DFT results

[r2SCAN+U] monoclinic LiCo₂P₃O₁₀ in #11: average spin moment per Co atom including induced moments = 3 μB